1. ZrN in Fm3̄m, neutral point defect V_Zr, Zr chemical potential set to that of the pure element: r²SCAN+rVV10 on rescaled r²SCAN geometries (remark: not checked against measurements) formation energy 2.74 eV
2. O vacancy near the interface in HfO₂/SiO₂/Si(001), 0.8 Å into the amorphous SiO2 from interface 3, the second interface of SiO2 with HfO2, total charge +1, reaction: H in the O vacancy → the vacancy + H on a nearby anion: DFT-r2SCAN (remark: one path at one site in one model; not checked against measurements) activation barrier in the forward direction 1.97 eV
3. gaseous TaOI, name: iodooxotantalum: PBE0-D3(BJ)//ωB97X-D3(BJ) (remark: not checked against measurements; a ground state's spin is unsure; probably a little low, as the bonds to iodine come out too short) vertical electron affinity 1.66 eV
4. H loss from SiH₂N(C(CH₃)(NCH(CH₃)₂))(CH(CH₃)₂)* to give SiHN(C(CH₃)(NCH(CH₃)₂))(CH(CH₃)₂)* + H* on NiSi(111) (Ni/Si-terminated): RPBE//rev-vdW-DF2 (remark: not checked against measurements; the surface itself rearranges) ΔrE for separately adsorbed species -0.60 eV